r2SCAN+rVV10 gives orthorhombic Br4CsPdRb [Pmmm] a d_NN(Pd–Br) of 2.46 Å, a d_NN(Rb–Br) of 3.49 Å and a d_NN(Cs–Br) of 3.62 Å. DFT (r2SCAN) gives rhombohedral Al12BaPt6 [R-3m] a reflectance at a wavelength of 450 nm of 55 %, a reflectance at a wavelength of 550 nm of 54 %, a reflectance at a wavelength of 633 nm of 56 % and a reflectance at a wavelength of 650 nm of 56 %. r2SCAN+U predicts that monoclinic O12TaTi5 [C2/m] has a stiffness coefficient c44 of 90.2 GPa, a stiffness coefficient c55 of 164 GPa, a stiffness coefficient c66 of 83.2 GPa, a stiffness coefficient c15 of -7.3 GPa, a stiffness coefficient c25 of 71.7 GPa and a stiffness coefficient c35 of 1.5 GPa. DFT (r2SCAN) gives Ba2NiGa7 [P-4m2] a plasma frequency ω_p of 3.99 eV, a square root of the mean-square Fermi velocity of 5.00 ×10⁵ m/s, a ρ_0 × λ of 17.8 ×10⁻¹⁶ Ω m², a minimum plasma energy ħω_p of 3.10 eV, a largest principal value of ω_p of 4.37 eV and a best-axis ρλ of 14.8 ×10⁻¹⁶ Ω m².